Calculated properties

amorphous SiO2 with 4.1 OH per nm², inhibitor layer of CF3C2H4SH (bound by CF3C2H4SH + OH* → C3H4SF3* + H2O), 1.45 nm² cell by r²SCAN+rVV10 (remark: this method missed its lab check on layers' densities and losses; one patch of a glass that a learned potential made; the slab has a lower form; this layer may not form) => incremental reaction energy per molecule from 0 to 0.7 molecules per nm² 0.26 eV, incremental reaction energy per molecule from 0.7 to 1.4 molecules per nm² 0.43 eV, incremental reaction energy per molecule from 1.4 to 2.1 molecules per nm² 0.33 eV, incremental reaction energy per molecule from 2.1 to 2.8 molecules per nm² 0.40 eV
pristine TiN(100), ordered monolayer of the alkyne C14H26 (R-C≡CH → RCC* + ½ H2, R = dodecyl) by optB88-vdW on rev-vdW-DF2 geometries (remark: not checked against measurements; a small difference, which magnifies errors) => grafting energy per additional molecule between grafting densities of 3.20 and 3.74 nm⁻² (negative = favourable) -1.5 eV, grafting energy per additional molecule between grafting densities of 3.74 and 4.48 nm⁻² (negative = favourable) -1.9 eV
bare Cu(111) surface, inhibitor layer of aniline (bound by aniline → C6H6N* + ½ H2), surface cell area 1.48 nm² by r²SCAN+rVV10 (remark: this method missed its lab check on layers' densities and losses) => incremental reaction energy per molecule from 4 to 4.7 molecules per nm² -0.06 eV
pristine Cu<sub>2</sub>O(111), ordered monolayer of the thiol C6HF5S (R-SH → RS* + H*, R = pentafluorophenyl, H* on a surface anion) by BEEF-vdW on rev-vdW-DF2 geometries (remark: not checked against measurements; a non-stoichiometric surface may be more stable; a small difference, which magnifies errors; at one density or more, the molecules pull a cation off the surface, and may etch it; at one density or more, includes a rearrangement of the surface) => grafting energy per additional molecule between grafting densities of 2.15 and 3.23 nm⁻² (negative = favourable) -1.9 eV
hydroxylated hexagonal La<sub>2</sub>O<sub>3</sub>(0001) (10.0 OH/nm²), inhibitor layer of (dimethylamino)trimethylsilane (bound by SiMe3(NMe2) + H* → SiC3H9* + C2H7N), surface cell area 1.20 nm² by ωB97M-V//r²SCAN+rVV10 (remark: r2SCAN+rVV10 missed its lab check on layers' densities and losses; the slab has a lower form; this layer may not form) => incremental reaction energy per molecule from 0 to 0.8 molecules per nm² -1.15 eV, incremental reaction energy per molecule from 0.8 to 1.7 molecules per nm² -1.21 eV, incremental reaction energy per molecule from 1.7 to 2.5 molecules per nm² -1.28 eV, incremental reaction energy per molecule from 2.5 to 3.3 molecules per nm² 0.07 eV
bare (101)-oriented anatase TiO<sub>2</sub> substrate, ordered monolayer of the phosphonic acid C11H25O3P (R-PO(OH)2 → RPO3H* + H*, R = undecyl, H* on a surface anion) by r²SCAN+rVV10 on rev-vdW-DF2 geometries (remark: not checked against measurements; a small difference, which magnifies errors; at one density or more, protons moved, so the layer isn't quite the equation's product) => grafting energy per additional molecule between grafting densities of 3.45 and 5.17 nm⁻² (negative = favourable) -2.4 eV
bare CoSi<sub>2</sub>(111) with the surface stacking sequence Si/Co/Si, inhibitor layer of butanethiol (bound by BuSH → C4H9S* + H*), surface cell area 1.10 nm² by optB88-vdW//r²SCAN+rVV10 (remark: r2SCAN+rVV10 missed its lab check on layers' densities and losses) => incremental reaction energy per molecule from 0 to 0.9 molecules per nm² -2.02 eV, incremental reaction energy per molecule from 0.9 to 1.8 molecules per nm² -2.08 eV, incremental reaction energy per molecule from 1.8 to 2.7 molecules per nm² -1.95 eV, incremental reaction energy per molecule from 2.7 to 3.6 molecules per nm² -1.47 eV, incremental reaction energy per molecule from 3.6 to 4.6 molecules per nm² -1.19 eV
bare monoclinic WO3(001), ordered monolayer of the phosphonic acid C10H6F17O3P (R-PO(OH)2 → RPO3H* + H*, R = 1H,1H,2H,2H-perfluorodecyl, H* on a surface anion) by optB88-vdW on rev-vdW-DF2 geometries (remark: not checked against measurements; a small difference, which magnifies errors; at one density or more, protons moved, so the layer isn't quite the equation's product) => grafting energy per additional molecule between grafting densities of 1.84 and 3.69 nm⁻² (negative = favourable) -3.3 eV
bare W(110) surface, inhibitor layer of 1,3-dimethylimidazol-2-ylidene (bound by IMe → C5H7N2* + ½ H2), surface cell area 1.48 nm² by r²SCAN+rVV10 (remark: this method missed its lab check on layers' densities and losses) => incremental reaction energy per molecule from 0 to 0.7 molecules per nm² -3.41 eV, incremental reaction energy per molecule from 0.7 to 1.3 molecules per nm² -3.46 eV, incremental reaction energy per molecule from 1.3 to 2 molecules per nm² -2.47 eV, incremental reaction energy per molecule from 2 to 2.7 molecules per nm² -1.42 eV
amorphous MoO<sub>3</sub>, OH coverage 4.1 nm⁻² (native MoOx model), inhibitor layer of ethanol (bound by EtOH + OH* → C2H5O* + H2O), surface cell area 1.46 nm² by rev-vdW-DF2//r²SCAN+rVV10 (remark: r2SCAN+rVV10 missed its lab check on layers' densities and losses; one patch of a glass that a learned potential made) => incremental reaction energy per molecule from 0 to 0.7 molecules per nm² -0.35 eV, incremental reaction energy per molecule from 0.7 to 1.4 molecules per nm² -0.14 eV, incremental reaction energy per molecule from 1.4 to 2 molecules per nm² -0.03 eV, incremental reaction energy per molecule from 2 to 2.7 molecules per nm² -0.01 eV, incremental reaction energy per molecule from 2.7 to 3.4 molecules per nm² -0.10 eV, incremental reaction energy per molecule from 3.4 to 4.1 molecules per nm² 0.42 eV
bare Ru(0001), inhibitor layer of CF3C2H4SH (bound by CF3C2H4SH → C3H4SF3* + ½ H2), 1.57 nm² cell by optB88-vdW//r²SCAN+rVV10 (remark: r2SCAN+rVV10 missed its lab check on layers' densities and losses) => incremental reaction energy per molecule from 3.8 to 4.4 molecules per nm² -2.29 eV, incremental reaction energy per molecule from 4.4 to 5.1 molecules per nm² -1.34 eV, incremental reaction energy per molecule from 5.1 to 5.7 molecules per nm² -1.32 eV, incremental reaction energy per molecule from 5.7 to 6.3 molecules per nm² 1.22 eV
clean (-111) surface of monoclinic ZrO<sub>2</sub>, ordered monolayer of the phosphonic acid C10H6F17O3P (R-PO(OH)2 → RPO3H* + H*, R = 1H,1H,2H,2H-perfluorodecyl, H* on a surface anion) by optB88-vdW on rev-vdW-DF2 geometries (remark: not checked against measurements; a small difference, which magnifies errors; at one density or more, protons moved, so the layer isn't quite the equation's product) => grafting energy per additional molecule between grafting densities of 2.25 and 3.38 nm⁻² (negative = favourable) -3.3 eV